First-principles data

Crystal; Symmetry; Case; Theory; Minimum F-Nb distance [Å]; Minimum F-N distance [Å]
Nb4N3; I4/mmm; F at an interstitial site, alternative low-energy configuration, F coordinated to 6 Nb and 5 N, 1.90 Å from the closest Nb site of the defect-free lattice; r²SCAN; 2.21; 2.66